We ran r²SCAN on an O atom (bonded to 2 Ga and 2 Zn at 1.86 to 2.27 Å) in low-density a-InGaZnO4 (ρ = 5.24 g/cm³) (defect-free, quenched sample 7) (remark: such values missed their lab check; a learned potential made the glass) and found that its C_Q(¹⁷O) is 3.12 MHz and its quadrupole asymmetry parameter η is 0.57.
We ran transition-state theory on HSE06-D3(BJ)//r²SCAN+rVV10 on the reaction OH* + BuSH → SBu* + H2O (BuSH = butanethiol) on α-cristobalite SiO2(101) with 4.9 Q³ silanols per nm² (1.63 nm² cell, gas at 10 Pa) (remark: r2SCAN+rVV10 missed its lab check on sticking probabilities) and found that its Arrhenius activation energy referenced to the adsorbed state at 250 °C is 1.49 eV, its log10 k_fwd (k_fwd in s⁻¹, adsorbed reactant) at 250 °C is -2.7, its log10 kr (reverse reaction, kr in s⁻¹) at 250 °C is 9.3 and its log10 of the fraction of impinging molecules that react at 250 °C is -13.9.